Simulation summary

[r2SCAN+rVV10] Cu2PdCl4 (No. 14): net magnetic moment μ = 0.0 μB per atom
[vdW-DF-cx] La2IrI2 (No. 164): net magnetic moment μ = 0.0 μB per atom
[DFT-PBE] Si8C5N4 (P31m): net magnetic moment μ = 0.0 μB per atom
[r2SCAN+U] Mn2F5 (No. 5): net magnetic moment μ = 0.0 μB per atom